We ran PET-OMat-S (machine-learned potential) on tetragonal In2GaAs3 [#119] (+1.2% biaxial strain in the (001) plane) and found that its lowest optical phonon at the zone centre (negative if imaginary) is 51.30 cm⁻¹.

We ran vdW-DF-cx on tetragonal Hf2Ti2VN5 [#139] (at 16 GPa) and found that its calculated band gap is 0.0 eV.